DFT results

Sc5IrNi4 (P4/mmm), (110) surface, 4.4 Å film | DFT-r2SCAN (remark: doubtful) | density of electronic states g(E) within roughly 0.2 eV on either side of the Fermi level 0.752 states/eV per atom
CaLa4Ag5 (P4/mmm), neutral Ag-on-Ca antisite, 40-atom cell | DFT-r2SCAN | average outward relaxation of the first-neighbor shell around the defect -0.227 angstrom | maximum host-atom displacement Δr_max 0.234 angstrom
Nb2Mn3Ge (P63/mmc, no. 194), Ti replacing Nb, 1 in 12 | DFT-r2SCAN (remark: doubtful) | density of electronic states g(E) within roughly 0.4 eV on either side of the Fermi level 0.832 states/eV per atom | near-EF spin polarization -2.30 % | total spin magnetic moment of the cell 28.04 μ_B | highest spin magnetic moment among all atomic sites 2.429 μ_B
Ga2B4As3Sb3 (P3m1), neutral Sb vacancy (site 3 of 3), 36-atom cell | DFT-HSE06 (remark: doubtful) | total spin magnetic moment of the cell 0.999 μ_B
ordered Hf0.5Zr0.5S0.5Se1.5, nanosheet | DFT-r2SCAN | a-axis lattice constant 3.765 angstrom | b-axis length 6.511 angstrom | vertical distance between the top and bottom atoms 3.147 angstrom
Nb3VMo2Si2 (Pmm2, no. 25) | PET-OMat-S (machine-learned potential) | Voigt–Reuss–Hill shear modulus 93.65 GPa | isotropic Young's modulus in the Voigt–Reuss–Hill (VRH) scheme 241.3 GPa | ω_max(Γ) of the simulation cell 326.5 cm^-1 | ΔE_mix vs. P42/mmc V2MoSi and P42/mmc Nb2MoSi 19.72 meV per atom | ν_VRH 0.288 | vL (polycrystal) 6.386 km/s
SrCa4Mg (P4/mmm, no. 123) | PET-MAD-S 1.6 (machine-learned potential) | cell volume per atom 41.5 A^3/atom
Zr3PtNiAuZn3 (P3, no. 143) | SCAN+rVV10 | density of electronic states g(E) within roughly 0.4 eV on either side of the Fermi level 0.548 states/eV per atom
ordered Sc4Al0.5In0.5SeS2 (C2/m, no. 12) | PET-OMAD-S (machine-learned potential) | cell volume per atom 19.0 A^3/atom
Ta4CoP(101) surface (P4/mcc, no. 124), 3.8 Å film | DFT-r2SCAN | γ_surf 2.56 J/m²
HfZrMoIr (F-43m) | DFT-PBEsol | E_f -0.55 eV per atom
Au8Ag (I4/mmm), (110) surface, 18.3 Å film | DFT-PBEsol | γ_surf 1.14 J/m²
Ta2WMo6(001) surface (C2/m, no. 12), 9.8 Å film | DFT-PBEsol | density of electronic states g(E) within roughly 0.2 eV on either side of the Fermi level 0.791 states/eV per atom
V5Ru6Si (Cmmm), neutral V vacancy (next to 8 Ru), 36-atom cell | DFT-r2SCAN | density of electronic states g(E) within roughly 0.4 eV on either side of the Fermi level 0.912 states/eV per atom
VBr2I (Cmcm), Cl substituting for Br, 1 in 16 | DFT (LDA) | density of electronic states g(E) within roughly 0.4 eV on either side of the Fermi level 0.675 states/eV per atom | near-EF spin polarization 85.49 % | total spin magnetic moment of the cell 15.98 μ_B | highest spin magnetic moment among all atomic sites 2.077 μ_B
Pt4CuAl3 (Fmmm), (100) surface, 7.9 Å film | DFT-r2SCAN | average distance from each atom to its closest neighbor 2.527 angstrom | extent of the slab's atomic coordinates along the surface normal 6.279 angstrom | min. internuclear distance 2.458 angstrom
YSi2 (P6/mmm), (10-11) surface, 15.7 Å film | DFT-r2SCAN | vacuum work function 4.07 eV [experiment: YSi2 (phase not stated): work function = 3.48 eV (thermionic emission)]
MgTaRuIr (F-43m, no. 216) | DFT-r2SCAN | cell volume per atom 15.1 A^3/atom
PtAu2Cu4 (I4/mmm, no. 139) | DFT-r2SCAN | a-axis lattice constant 5.455 angstrom | cell length c 7.144 angstrom
Zr3Nb2CN4 (Cm), neutral N vacancy (site 1 of 4), 30-atom cell | DFT-r2SCAN | density of electronic states g(E) within roughly 0.4 eV on either side of the Fermi level 0.355 states/eV per atom
Mo3P (C2), S substituting for P, 1 in 8 | PET-MAD-S 1.6 (machine-learned potential) | substitutional energy 0.83 eV
Ce2N2Se(11-20) surface (P-3m1, no. 164), 7.8 Å film | DFT-PBEsol | electron affinity 3.17 eV
tetragonal ZrO2 | SCAN+rVV10 | calculated maximum bandgap in the neighbourhood of the Fermi energy 4.558 eV | calculated energy of the lowest unoccupied state relative to the highest occupied state 4.558 eV [experiment: band gap = 5.8 eV (tetragonal)]
TaNi4Ga(100) surface (C2/m, no. 12), 8.5 Å film | r²SCAN+rVV10 (remark: doubtful: it includes the strain energy of another functional's geometry) | γ_surf 2.28 J/m²
Ti4Nb2Mo (P-1, no. 2) | PET-OMAD-S (machine-learned potential) | lowest ω_opt(Γ) (< 0 if imaginary) 96.82 cm^-1
Al2Si2SO5 (Cm, no. 8) | DFT-HSE06 | average O nearest-neighbor distance 1.668 angstrom | average S nearest-neighbor distance 2.112 angstrom
MgMn2F6 (R-3, no. 148) | DFT-r2SCAN | cell volume per atom 14.9 A^3/atom
CaLaPTe(11-20) surface (R3m, no. 160), 19.5 Å film | DFT-HSE06 | γ_surf 0.91 J/m²
Ba4Bi2O(100) surface (I4mm, no. 107), 10.4 Å film | DFT-PBEsol | γ_surf 0.54 J/m²
MgY3Pd2CuAl2(110) surface (Amm2, no. 38), 7.5 Å film | DFT-HSE06 | calculated band gap 0.00 eV
CaBi2F8, (100) film, about 8 Å thick (on the ordered crystal's own axes) | DFT-HSE06 | VBM depth below vacuum 9.26 eV
LuInO3 (Pnma, no. 62) | HISS+SOC | calculated lowest direct bandgap 5.024 eV